monoclinic HfO₂, substitutional Ru on the Hf site, charge -3, spin 1/2, about C1 symmetry, nucleus: O with 3 Hf at 2.04 to 2.13 Å, 3.14 Å from the atom with the most spin; DFT-HSE06 (remark: this charge is never the stable one); principal ¹⁷O hyperfine value (smallest in size) -1.79 MHz; principal ¹⁷O hyperfine value (middle in size) -1.85 MHz; principal ¹⁷O hyperfine value (largest in size) -3.58 MHz; core-polarization part of the isotropic ¹⁷O hyperfine coupling 0.19 MHz
α-quartz SiO2 [P3221], Mg on Si's site, charge -1, spin 1/2, about C1 symmetry, nucleus: O with 1 Si at 1.65 Å and 1 Mg at 2.01 Å, with the most spin; DFT-HSE06 (remark: HSE06, which gave the structure, may spread the hole too far); principal ¹⁷O hyperfine value (smallest in size) 71.1 MHz; principal ¹⁷O hyperfine value (middle in size) 72.1 MHz; principal ¹⁷O hyperfine value (largest in size) -269 MHz; core-polarization part of the isotropic ¹⁷O hyperfine coupling 94.7 MHz
alpha-Al₂O₃, substitutional Ge on the Al site paired with an Al vacancy defect, charge -1, spin 1/2, about C1 symmetry, nucleus: O with 4 Al at 1.87 to 2.02 Å, 2.5 Å from the atom with the most spin; DFT-HSE06; principal ¹⁷O hyperfine value (smallest in size) 1.81 MHz; principal ¹⁷O hyperfine value (middle in size) 1.90 MHz; principal ¹⁷O hyperfine value (largest in size) -52.4 MHz; core-polarization part of the isotropic ¹⁷O hyperfine coupling 14.9 MHz
monoclinic Ga₂O₃, interstitial N atom, charge +1, spin 1, about Cs symmetry, nucleus: O with 3 Ga at 1.84 to 1.94 Å, 3.4 Å from the atom with the most spin, mean of 2 alike; DFT-HSE06; principal ¹⁷O hyperfine value (smallest in size) -2.48 MHz; principal ¹⁷O hyperfine value (middle in size) -2.61 MHz; principal ¹⁷O hyperfine value (largest in size) -6.67 MHz; core-polarization part of the isotropic ¹⁷O hyperfine coupling 0.91 MHz
HfZrO4 [Pc], La on Zr's site, polar orthorhombic phase, Hf and Zr in alternate (001) planes, charge +2, spin 3/2, about C1 symmetry, nucleus: O with 2 Zr at 2.16 to 2.20 Å, 1 Hf at 2.25 Å and 1 O at 2.30 Å, with the most spin; DFT-HSE06 (remark: a lower, rearranged state exists; the ground state is unsure; the defect's images may have set the spin's place); principal ¹⁷O hyperfine value (smallest in size) 11.7 MHz; principal ¹⁷O hyperfine value (middle in size) 13.9 MHz; principal ¹⁷O hyperfine value (largest in size) -82.8 MHz; core-polarization part of the isotropic ¹⁷O hyperfine coupling 28.1 MHz
Si₂N₂O [Cmc2₁], substitutional B on the Si site, charge +1, spin 1, about C1 symmetry, nucleus: O with 1 B at 1.42 Å and 1 Si at 1.64 Å, 2.49 Å from the atom with the most spin; DFT-HSE06; principal ¹⁷O hyperfine value (smallest in size) -5.51 MHz; principal ¹⁷O hyperfine value (middle in size) -14.7 MHz; principal ¹⁷O hyperfine value (largest in size) -18.4 MHz; core-polarization part of the isotropic ¹⁷O hyperfine coupling 5.86 MHz
A-type La₂O₃, O vacancy defect, charge +1, spin 1/2, on the O site with 6 La at a mean 2.73 Å, about D3d symmetry, nucleus: O with 4 La at 2.37 to 2.40 Å, 2.4 Å from the atom with the most spin, mean of 6 alike; DFT-HSE06; principal ¹⁷O hyperfine value (smallest in size) -0.80 MHz; principal ¹⁷O hyperfine value (middle in size) -1.01 MHz; principal ¹⁷O hyperfine value (largest in size) -1.73 MHz; core-polarization part of the isotropic ¹⁷O hyperfine coupling 0.19 MHz
α-quartz GeO2 [P3121], F on O's site, charge 0, spin 1/2, about C1 symmetry, nucleus: O with 2 Ge at 1.75 Å, 3.33 Å from the atom with the most spin; DFT-HSE06 (remark: this charge is never the stable one); principal ¹⁷O hyperfine value (smallest in size) -9.61 MHz; principal ¹⁷O hyperfine value (middle in size) -9.64 MHz; principal ¹⁷O hyperfine value (largest in size) -11.9 MHz; core-polarization part of the isotropic ¹⁷O hyperfine coupling 0.22 MHz